DFT-HSE06 gives HfZrHgIn [I4/mmm] (at 15 GPa) an atomic volume of 19.1 Å³/atom.
mBEEF predicts that InGaB2Sb4 [Amm2] has an atomic volume of 24.4 Å³/atom.